First-principles data

Within DFT (LDA), MnAl6 (space group Cmcm) (-2.25% uniaxial strain along [001], other dimensions held) is found to have a density of states within about 0.4 eV of the Fermi energy of 0.333 states/eV per atom.

CdZrSi2O7 (space group C2, #5) (uniaxial strain ∥ [100]: -3%) was studied in DFT-PBEsol, where its hole effective mass (harmonic mean over directions) equals 2.172 m0, its strain energy equals 6.324 meV atom⁻¹ and its longitudinal stress in uniaxial tension (+) or compression (−) equals -5.329 GPa.